Compound & System & Method & Remark & Classical electron capture barrier at charge -2 from the configuration coordinate diagram [eV] & non-radiative electron-capture barrier by Marcus theory, starting from charge state -2 [eV] \\
\hline
baddeleyite-type hafnium oxide & C-H pair (C_O–H_i), O site in a shell of 4 Hf, mean radius 2.20 Å, charge states -2 and -3 with net moments of 1 μB and 0 μB respectively & HISS & one charge is never the lowest (negative U); the pair isn't bound at some charges; such barriers missed their lab check, and real ones can be far lower & 0.68 & 0.67 \\